DFT results

- In4AsS3 (space group I4/mmm): derived from ABINIT (r2SCAN) and from the RPA on formation and cohesion (on r2SCAN's orbitals) excess of the RPA's formation energy over the functional's 0.037 eV per atom
- zincblende mercury selenide (space group F-43m): derived from ABINIT (r2SCAN) and from the RPA on formation and cohesion (on r2SCAN's orbitals) excess of the RPA's formation energy over the functional's 0.017 eV per atom
- Nb2GeC MAX phase (space group P63/mmc): derived from our DFT code (r2SCAN) and from the RPA on formation and cohesion (on r2SCAN's orbitals) excess of the RPA's formation energy over the functional's -0.023 eV per atom
- 4H-barium ruthenate (space group P63/mmc): derived from VASP (r2SCAN) and from the RPA on formation and cohesion (on r2SCAN's orbitals) excess of the RPA's formation energy over the functional's 0.10 eV per atom
- Al2Nb3TiC2 (space group P3m1): derived from ABINIT (r2SCAN) and from the RPA on formation and cohesion (on r2SCAN's orbitals) excess of the RPA's formation energy over the functional's 0.006 eV per atom
- ZnV4 (space group I4/mmm): derived from ABINIT (r2SCAN) and from the RPA on formation and cohesion (on r2SCAN's orbitals) excess of the RPA's formation energy over the functional's 0.085 eV per atom
- LiSrCaGe3 (space group Fmmm): derived from our DFT code (r2SCAN) and from the RPA on formation and cohesion (on r2SCAN's orbitals) excess of the RPA's formation energy over the functional's 0.061 eV per atom
- monoclinic Nb6C5 (space group C2/m): derived from VASP (r2SCAN) and from the RPA on formation and cohesion (on r2SCAN's orbitals) excess of the RPA's formation energy over the functional's -0.019 eV per atom
- 8H-ZnS (space group P63mc): derived from our DFT code (r2SCAN) and from the RPA on formation and cohesion (on r2SCAN's orbitals) excess of the RPA's formation energy over the functional's -0.049 eV per atom
- NiAs-type scandium monotelluride: derived from our DFT code (r2SCAN) and from the RPA on formation and cohesion (on r2SCAN's orbitals) excess of the RPA's formation energy over the functional's 0.052 eV per atom
- AlGaCu2S4 (space group I-4): derived from ABINIT (r2SCAN) and from the RPA on formation and cohesion (on r2SCAN's orbitals) excess of the RPA's formation energy over the functional's -0.05 eV per atom
- chalcopyrite silver indium sulfide (space group I-42d): derived from our DFT code (r2SCAN) and from the RPA on formation and cohesion (on r2SCAN's orbitals) excess of the RPA's formation energy over the functional's 0.04 eV per atom
- Be5Rh6Nb (space group Immm): derived from VASP (r2SCAN) and from the RPA on formation and cohesion (on r2SCAN's orbitals) excess of the RPA's formation energy over the functional's 0.03 eV per atom
- V2B (space group I4/mcm): derived from our DFT code (r2SCAN) and from the RPA on formation and cohesion (on r2SCAN's orbitals) excess of the RPA's formation energy over the functional's 0.038 eV per atom
- cubic titanium carbide: derived from our DFT code (r2SCAN) and from the RPA on formation and cohesion (on r2SCAN's orbitals) excess of the RPA's formation energy over the functional's 0.07 eV per atom
- Al3FeSc4 (space group Im-3m): derived from VASP (r2SCAN) and from the RPA on formation and cohesion (on r2SCAN's orbitals) excess of the RPA's formation energy over the functional's -0.021 eV per atom